Computed values

Formula & Space group & System & Method & Remark & Result \\
\hline
glaserite-type K₃HoV₂O₈ & - & - & DFT (r2SCAN) & has imaginary modes & maximum imaginary frequency in the phonon spectrum (given as negative) -50 cm-1; phonon cutoff frequency 1011 cm-1; maximum longitudinal phonon frequency at the Gamma point 1011 cm-1 \\
HBO2 & P21/c & electrons & r2SCAN+SOC & - & maximum power factor divided by relaxation time at room temperature 3.2 ×10¹⁰ W/(m K² s); maximum power factor divided by relaxation time at 600 K 11 ×10¹⁰ W/(m K² s); maximum power factor divided by relaxation time at 900 K 22 ×10¹⁰ W/(m K² s) \\